Calculated properties

1. Li2 Nb1 O6 Ta1 (R3, no. 146), mercury incorporated on the lithium sublattice (Hg_Li) (site 1 of 2), 1 of 8 replaced: DFT-PBE (remark: doubtful) net spin moment of the cell 0.458 μB, largest spin moment on one atom 0.126 μB
2. BiSbTe3 (R-3m), sheet, 3 layers: PBE+D3(BJ) electron effective mass 0.08 electron masses
3. Ag2 Sr1 (Imma, no. 74), neutral strontium vacancy (V_Sr), calculated in a cell of 24 atoms: DFT-PBEsol mean outward shift of the defect site's first shell of neighbours -0.027 Å, largest shift of a host atom 0.121 Å
4. ordered In0.5Ga0.5Bi (P3m1, no. 156), (11-20)-oriented surface, thickness t = 9.2 Å: DFT-PBEsol surface energy 0.3 J/m²
5. C1 Mo1 Ti1 (P3m1, no. 156): DFT-PBEsol volume 12 Å³ per atom
6. In1 O4 Sc1 Zn1 (R3m, no. 160), neutral oxygen vacancy (V_O) (next to 1 Sc and 3 Zn), supercell size: 28 atoms, reference: pure elements: MACE-MPA-0 (machine-learned potential) formation energy 5.0 eV
7. NiSi2 (Fm-3m), neutral Si-on-Ni antisite, 24-atom cell: optB88-vdW density of states within about 0.4 eV of the Fermi level 0.269 states/eV per atom
8. scheelite-type calcium selenate, neutral calcium vacancy (V_Ca), calculated in a cell of 24 atoms: DFT (LDA) net spin moment of the cell 2 μB, largest spin moment on one atom 0.266 μB
9. B2 N1 P1, atomically thin sheet: DFT-PBE mean in-plane Young's modulus of the sheet 175.6 N/m
10. Hf1 Se6 V1 Zr1 (P3m1, no. 156), atomically thin sheet, 1 monolayer: PBE+D3(BJ) magnetic moment 0.2 μB per atom
11. Al3 Ga1 Li4 O8 (P1, no. 1): DFT (r2SCAN) hole mass (harmonic mean over directions) 3.564 m_e, energy of mixing from LiGaO2 and LiAlO2 in the Pna21 structure 1.892 meV/atom
12. C2 Ge3 Si4 Sn1 (Cm, no. 8), (0 1 0)-oriented surface, thickness t = 5.5 Å: DFT-PBEsol mean distance to the nearest neighbour 2.046 Å, distance between the film's outermost nuclei 4.699 Å, shortest distance between two atoms 1.773 Å